G0W0 from r²SCAN, before the exciton gives inverse spinel MgIn2O4 in #74 a calculated band gap by G0W0, before the exciton of 3.52 eV.

G0W0 from r²SCAN, before the exciton gives Ba6 O8 Zr1 in #225 a calculated band gap by G0W0, before the exciton of 4.42 eV.

G0W0 from r²SCAN, before the exciton predicts that BeO in F-43m has a calculated band gap by G0W0, before the exciton of 10.19 eV.

G0W0 from r²SCAN, before the exciton predicts that alpha-SrGe(PO4)2 has a calculated band gap by G0W0, before the exciton of 8.03 eV.

G0W0 from r²SCAN, before the exciton gives Cs1 S4 Si1 Sm1 in #19 (remark: 4f levels left out) a calculated band gap by G0W0, before the exciton of 4.76 eV.

G0W0 from r²SCAN, before the exciton predicts that O7 Se2 Th1 in #14 has a calculated band gap by G0W0, before the exciton of 7.37 eV.

G0W0 from r²SCAN, before the exciton gives MgGeO3 ilmenite a calculated band gap by G0W0, before the exciton of 7.08 eV.

G0W0 from r²SCAN, before the exciton gives ordered PbZr0.2Ti0.8O3 in #35 a calculated band gap by G0W0, before the exciton of 3.63 eV.

G0W0 from r²SCAN, before the exciton predicts that As1 Ge3 K1 P2 in #26 has a calculated band gap by G0W0, before the exciton of 1.88 eV.

G0W0 from r²SCAN, before the exciton predicts that F1 Pr1 S1 in #129 (remark: 4f levels left out) has a calculated band gap by G0W0, before the exciton of 2.92 eV.

G0W0 from r²SCAN, before the exciton predicts that As1 La1 O3 in #11 has a calculated band gap by G0W0, before the exciton of 4.88 eV.

G0W0 from r²SCAN, before the exciton predicts that O7 Ta2 Th1 in #12 has a calculated band gap by G0W0, before the exciton of 4.59 eV.